W3NbSi2C6 (space group P3m1) was studied in MACE-MPA-0 (machine-learned potential) (remark: without LO-TO splitting), where its maximum zone-center phonon frequency (no LO-TO splitting) equals 636 1/cm.
Cu2GaInSe4 (space group No. 121) was studied in r2SCAN meta-GGA, where its average volume per atom equals 23.1 Å³/atom.